Calculated properties

Formula	Symmetry	Theory	Remark	net magnetic moment μ [μB per atom]
Sr7ZnMn16F48	P31m	HSE	the magnetic order is undecided	0.56
Ag3In4O8	R-3m	r²SCAN	-	0.00
GeSbTe	P3m1	r²SCAN+rVV10	-	0.00
Ba3AuO4	Pmma	r²SCAN	-	0.00
SnVO3(PO4)	P-1	r²SCAN+rVV10	-	0.00
Ba2 Mo1 O5	Pna21	r²SCAN	-	0.00
Pd6 Si1 Yb2	R-3m	LDA	the magnetic order is undecided	0.05
Nb2Pb2C	P-3m1	r²SCAN	-	0.00
SrAu2F8	P4/nnc	r²SCAN+rVV10	-	0.00
Ga1 K1 Pt1	P4/nmm	r²SCAN+rVV10	-	0.00
Bi1 Gd9 O15	P-1	r²SCAN	the magnetic order is undecided	0.00
As9 In5 Pr12	P31m	r²SCAN+rVV10	4f moments left out	0.00
C3 In2 Ta2 Zr2	P-3m1	r²SCAN	-	0.00
O1 Sn1 Ti8	C2221	GGA-PBEsol	-	0.00
Cl8 Ge1 H8 S8 Zn7	P1	r²SCAN	-	0.00
Cs2CdO2	I4/mmm	r²SCAN+rVV10	-	0.00
CaCuF4	I4/mcm	r²SCAN+U	-	0.00
Ba1 La2 Pd1 Pt2	P21/m	r²SCAN+rVV10	-	0.00
Hf8 Te7	I4mm	r²SCAN+D4	the magnetic order is undecided	0.05
Ag1 Ca1	Cmcm	r²SCAN	-	0.00
LuMgAl3Te3S4	P-3m1	HSE06+D3	-	0.00
Ba5 Ge13 Mg18	P-62m	r²SCAN	-	0.00
Ge1 Ir2 O6	Pmma	HSE	-	0.00
SnSe2	C2/m	r²SCAN+rVV10	-	0.00
Be1 Te4 Zn3	Pmn21	r²SCAN+rVV10	-	0.00
B1 Ba2 La1 O5	I4/mcm	HSE	-	0.00
Al1 Ba2 O6 Pa1	Fm-3m	r²SCAN	-	0.00
PbCuO2	Imma	r²SCAN+U	-	0.00
Al3 As5 O12	R3	HSE	-	0.00
Th3AsN3	P42/mnm	r²SCAN	-	0.00
BaPdO2	Cmcm	r²SCAN	-	0.00
Ag2ZnSnS4	I-4	r²SCAN+rVV10	-	0.00